With PBEsol on r2SCAN geometries, we obtain for dissolved W in Al1 Mo3 (space group No. 223) (chemical potentials bounded by the elemental phases or spontaneous vacancy formation, competing compounds not considered) (remark: the same calculation in r2SCAN missed its lab check) a Mo-rich equilibrium activation enthalpy of diffusion via V_Mo, with its most stable site as the zero of energy of 6.82 eV and a Q (V_Mo mechanism, equilibrium, Al-rich, from the most stable site) of 6.51 eV.